Calculated properties

Formula  Symmetry  System  Method  Remark  Result
trigonal HfNbTe$_4$  P-3m1  neutral missing Nb atom, 24-atom supercell  LDA  -  electronic DOS in a window of about ±0.4 eV centered on the Fermi energy 0.484 states/eV per atom
triclinic MoAl$_4$  P1  substitutional Si impurity at the Al site (site 2 of 7), site fraction 1/24  PBEsol  doubtful: it relaxed to a cell whose proportions differ from the given one's by over 8%  electronic DOS in a window of about ±0.4 eV centered on the Fermi energy 0.307 states/eV per atom
monoclinic TaW$_3$SSe$_7$  Cm  -  r2SCAN  doubtful: the cell's symmetry or starting geometry may have kept it from a lower structure  electronic DOS in a window of about ±0.4 eV centered on the Fermi energy 0.247 states/eV per atom
orthorhombic Hf$_3$AlN  Cmcm  substitutional Ca impurity at the Hf site (14-fold site), doped with 16.7% calcium  HSE12s  -  electronic DOS in a window of about ±0.4 eV centered on the Fermi energy 0.417 states/eV per atom
monoclinic V$_3$Co$_7$  C2/m  substitutional Mn impurity at the vanadium site (next to 12 Co), site fraction 1/9  optPBE-vdW  -  electronic DOS in a window of about ±0.4 eV centered on the Fermi energy 1.120 states/eV per atom; spin polarisation near the Fermi level 8.18 %; net spin magnetic moment per cell 3.017 μB; largest on-site spin moment 2.296 μB
tetragonal Pt$_9$Pd$_2$Sb  P4/mmm  neutral missing Pd atom, 24-atom supercell  r2SCAN  -  electronic DOS in a window of about ±0.4 eV centered on the Fermi energy 1.045 states/eV per atom
monoclinic Sc$_5$GeS$_5$  C2/m  -  LDA  -  electronic DOS in a window of about ±0.4 eV centered on the Fermi energy 0.231 states/eV per atom
cubic MnAl$_{12}$  Im-3  substitutional Au impurity at the Al site, doped with 2.08% gold  r2SCAN  -  electronic DOS in a window of about ±0.4 eV centered on the Fermi energy 0.294 states/eV per atom